First-principles data

reaction Mo(CH2CHCH2)Cp(CO)2* → Mo(CH2CHCH)Cp(CO)2* + H* on Mo(110) precovered with 11.4 O per nm², surface cell area 1.75 nm² by r2SCAN+rVV10//rev-vdW-DF2 (remark: the same calculation in rev-vdW-DF2 missed its lab check on clean surfaces' barriers; the layer has a lower arrangement that the search missed; the layer rearranges into a higher form than its reference, and a lower one may exist) => transition-state energy relative to the gas-phase reactant -1.60 eV, difference in gas-referenced transition-state energy between the covered and clean surfaces (covered − clean) 3.23 eV
BH2OC(CH3)(CHC(CH3)(O))(a) → BHOC(CH3)(CHC(CH3)(O))(a) + H(a) on rhodium(100) by optB88-vdW//rev-vdW-DF2 (remark: the same calculation in rev-vdW-DF2 missed its lab check) => transition-state energy relative to the gas-phase reactant -1.69 eV